DFT results

| Formula | Symmetry | Theory | Remark | Formation energy from the elements [eV per atom] |
|---|---|---|---|---|
| FeBiO₃ | #161 | r2SCAN | not the ground state; doubtful: it includes the strain energy of another functional's geometry | -1.40 |
| TaHf₆C₇ | #12 | PBEsol | doubtful: it includes the strain energy of another functional's geometry | -0.97 |
| In₃GaSbBi₃ | #25 | r²SCAN+D3(BJ) | doubtful: it includes the strain energy of another functional's geometry | 0.03 |
| Ag₃Ca₃SbPAs | #174 | WC | - | -0.80 |
| BeBrCl | #46 | r²SCAN+D3(BJ) | - | -1.48 |
| Pb6S5Se | C2/m | RPBE | doubtful: it includes the strain energy of another functional's geometry | -0.50 |
| TaNbO5 | Pmc21 | rSCAN | doubtful: it includes the strain energy of another functional's geometry | -2.99 |
| AgLa₃SiS₇ | #173 | r2SCAN | - | -1.88 |
| PdGe | #198 | PET-OMAD-S (machine-learned potential) | - | -0.42 |
| VRuO₄ | #14 | PBEsol | - | -1.65 |
| MoVTi₂Si₈ | #21 | PET-OMat-S (machine-learned potential) | - | -0.52 |
| AlGaInScSe₆ | #146 | PET-OMAD-S (machine-learned potential) | - | -0.81 |
| Al₂InScO₆ | #146 | PBEsol | - | -2.92 |
| Cs₅ClBr₄ | #87 | PBE | doubtful: it includes the strain energy of another functional's geometry | -2.12 |
| SrKCl₃ | #127 | LDA | doubtful: it includes the strain energy of another functional's geometry | -2.40 |
| Pt₆NiCoSi₈ | #8 | revTPSS | doubtful: it includes the strain energy of another functional's geometry | -0.68 |